| Compound | Space group | Method | Electron effective mass m* [m_e] |
|---|---|---|---|
| RbPuO3Cl | P21/m | r²SCAN | 13.00 |